rev-vdW-DF2//r2SCAN+rVV10 predicts that the removal of one surface atom as SiF2(g) on Si(100)-(2×1), with one H on each dimer atom, after replacing 6.8 H per nm² by F (1.18 nm² cell) (remark: not checked against measurements; an upper bound) has a removal energy (at the easiest site found, with any ligands taken from the surface) of 4.12 eV.
RPBE//r2SCAN+rVV10 predicts that the removal of one surface atom as WO3(g) on initially bare W(110), after adsorbing 14.2 O per nm² (0.85 nm² cell) (remark: not checked against measurements; an upper bound) has a removal energy (at the easiest site found, with any ligands taken from the surface) of 6.94 eV.
RPBE//r2SCAN+rVV10 predicts that the removal of one surface atom as HfCl4(g) on rearranged form of bare monoclinic HfO2(001), after adsorbing 5.7 HCl per nm² (1.05 nm² cell) (remark: not checked against measurements; a rebuilt layer, which a real surface needn't reach; an upper bound) has a removal energy (at the easiest site found, with any ligands taken from the surface) of 0.35 eV.
RPBE//r2SCAN+rVV10 gives the removal of one surface atom as Al(g) on N/Al(111) with 4.8 N atoms nm⁻² adsorbed on the originally clean surface (0.83 nm² supercell) (remark: not checked against measurements; a rebuilt layer, which a real surface needn't reach; an upper bound) a removal energy (at the easiest site found, with any ligands taken from the surface) of 3.63 eV.
RPBE//r2SCAN+rVV10 gives the removal of one surface atom as SiO(g) on Cl/Si<sub>0.5</sub>Ge<sub>0.5</sub>(100)-(2×1) (one Cl per dimer atom) + 1.6 O(ads) per nm² (1.23 nm² supercell) (remark: not checked against measurements; a rebuilt layer, which a real surface needn't reach; an upper bound; one random arrangement of the alloy) a removal energy (at the easiest site found, with any ligands taken from the surface) of 3.47 eV.
r2SCAN+rVV10 gives the removal of one surface atom as SO(g) on single-layer MoS<sub>2</sub> with 2.9 adsorbed O atoms per nm² (1.40 nm² supercell) (remark: not checked against measurements; an upper bound; this coverage is unstable against its neighbours, or a lower structure was missed) a removal energy (at the easiest site found, with any ligands taken from the surface) of 3.67 eV.
RPBE//r2SCAN+rVV10 gives the removal of one surface atom as Cu(g) on initially bare Cu(111), after adsorbing 4.6 F per nm² (0.66 nm² cell) (remark: not checked against measurements; an upper bound) a removal energy (at the easiest site found, with any ligands taken from the surface) of 3.18 eV.
rev-vdW-DF2//r2SCAN+rVV10 gives the removal of one surface atom as H2O(g) on hydroxylated bixbyite In2O3(111), with 3.4 bridging OH per nm², after adsorbing 3.4 HCl per nm² (1.78 nm² cell) (remark: not checked against measurements; a rebuilt layer, which a real surface needn't reach; an upper bound) a removal energy (at the easiest site found, with any ligands taken from the surface) of 0.74 eV.
rev-vdW-DF2//r2SCAN+rVV10 predicts that the removal of one surface atom as TiCl4(g) on TiN (100) surface, bare before adsorption, with 11.2 × 10¹⁴ Cl atoms/cm² adsorbed (0.71 nm² supercell) (remark: not checked against measurements; a rebuilt layer, which a real surface needn't reach; an upper bound) has a removal energy (at the easiest site found, with any ligands taken from the surface) of 1.31 eV.
rev-vdW-DF2//r2SCAN+rVV10 predicts that the removal of one surface atom as InCl3(g) on initially bare InP(110), after adsorbing 4.1 Cl per nm² (1.47 nm² cell) (remark: not checked against measurements; a rebuilt layer, which a real surface needn't reach; an upper bound) has a removal energy (at the easiest site found, with any ligands taken from the surface) of 3.65 eV.
r2SCAN+rVV10 gives the removal of one surface atom as ZnF2(g) on rearranged form of fluorinated wurtzite ZnO(10-10), with F, after replacing 3.0 O per nm² by 2 F each (1.34 nm² cell) (remark: not checked against measurements; a rebuilt layer, which a real surface needn't reach; an upper bound) a removal energy (at the easiest site found, with any ligands taken from the surface) of 3.32 eV.
HSE06//r2SCAN+rVV10 gives the removal of one surface atom as NH3(g) on (10-10)-oriented β-Si<sub>3</sub>N<sub>4</sub> with HCl adsorbed on its bare surface to an areal density of 6.8 nm⁻² (1.32 nm² supercell) (remark: not checked against measurements; a rebuilt layer, which a real surface needn't reach; an upper bound) a removal energy (at the easiest site found, with any ligands taken from the surface) of 5.47 eV.